{"formula": "Pt2HfMgSb2", "sg": "I-42d, no. 122", "xc": "r²SCAN", "shear modulus [GPa]": 56.8, "Young's modulus [GPa]": 148, "Poisson ratio": 0.30, "density [g/cm³]": 10.9, "hydrostatic bulk modulus [GPa]": 123, "universal anisotropy index": 0.14}
{"formula": "SnGaS2", "sg": "I4/mcm, no. 140", "xc": "r²SCAN", "plasma frequency [eV]": 3.58, "rms Fermi velocity [×10⁵ m/s]": 6.64, "resistivity times mean free path [×10⁻¹⁶ Ω m²]": 29.0, "lowest plasma frequency [eV]": 2.27, "highest plasma frequency [eV]": 5.31, "resistivity times mean free path along best axis [×10⁻¹⁶ Ω m²]": 16.8}
{"formula": "Pt6TaMg", "sg": "P4/mmm, no. 123", "xc": "r²SCAN", "mean Bader charge (Mg) [e]": 1.65, "mean Bader charge (Ta) [e]": 1.89, "mean Bader charge (Pt) [e]": -0.59}
{"formula": "HfPuF7", "sg": "P2_1, no. 4", "xc": "HSE", "calculated least direct gap [eV]": 3.68}
{"formula": "Zr3NiCu2Al3", "sg": "P-62m", "xc": "r²SCAN", "volume [Å³ per atom]": 16}
{"formula": "Y8As4PSe3", "sg": "R-3m, no. 166", "xc": "r²SCAN", "band centre from the Fermi level (filled shells, P 3p) [eV]": -3.24, "electrons per atom (filled shells, Se 4p)": 4.7, "band centre from the Fermi level (filled shells, Se 4p) [eV]": -4.88}
{"formula": "C13H11NSSe", "sg": "P-1, no. 2", "xc": "r²SCAN with spin–orbit coupling", "valence spin splitting [meV]": 0.00, "valence spin splitting coefficient α [eV Å]": 0.00, "conduction spin splitting [meV]": 0.00, "conduction spin splitting coefficient α [eV Å]": 0.00}
{"formula": "RhHfP", "sg": "Pnma, no. 62", "xc": "r²SCAN", "states at the Fermi level per eV per atom of its element (Hf 5d)": 0.079, "states at the Fermi level per eV per atom of its element (Rh 4d)": 0.082, "states at the Fermi level per eV per atom of its element (P 3p)": 0.024}
{"formula": "SnIn3Ca2", "sg": "Pmm2, no. 25", "xc": "r²SCAN", "unscreened plasma energy of free electrons [eV]": 5.46, "least unscreened plasma energy over polarisations [eV]": 5.04, "plasmonic quality −ε1/ε2 at 633 nm": 0.78, "sunlight absorbed by an opaque piece [%]": 29, "daylight through a 10 nm film [%]": 26, "mean interband ε2 from 800 to 2500 nm": 36}
{"formula": "ordered HgTe0.5Se0.5", "sg": "I-42d, no. 122", "xc": "r²SCAN+rVV10", "mean Bader basin volume (Hg) [Å³]": 28.6, "mean Bader basin volume (Te) [Å³]": 38.7, "mean Bader basin volume (Se) [Å³]": 31.1}
{"formula": "Zn2La3Ca", "sg": "P4/mmm, no. 123", "xc": "r²SCAN", "nearest neighbours (La–Zn) [Å]": 3.19, "nearest neighbours (Ca–Ca) [Å]": 3.83}
{"formula": "LaFe3Al9", "sg": "C2/m", "xc": "r²SCAN", "resistivity times mean free path along worst axis [×10⁻¹⁶ Ω m²]": 29.6, "spin polarisation of current [%]": 30}
{"formula": "ZrRuRhIn", "sg": "F-43m", "xc": "r²SCAN", "permittivity at 633 nm (ε1)": 3.6, "permittivity at 633 nm (ε2)": 19}
{"formula": "YBaSi4", "sg": "Pbam, no. 55", "xc": "r²SCAN", "unscreened plasma energy of free electrons [eV]": 2.44, "least unscreened plasma energy over polarisations [eV]": 2.25, "lowest plasmon [eV]": 13.08, "plasmonic quality −ε1/ε2 at 633 nm": 0.30, "sunlight absorbed by an opaque piece [%]": 41, "daylight through a 10 nm film [%]": 33}
{"formula": "VCaBaF7", "sg": "P2_1/c, no. 14", "xc": "r²SCAN+U shifted to the HSE06 gap", "refractive index at 589 nm (at 21° from a)": 1.52, "refractive index at 589 nm (along b)": 1.53, "refractive index at 589 nm (at 23° from c)": 1.54}
{"formula": "Bi2Sn4P", "sg": "R-3m, no. 166", "xc": "r²SCAN+rVV10", "states at Fermi level with spin-orbit coupling [per eV per atom]": 0.33}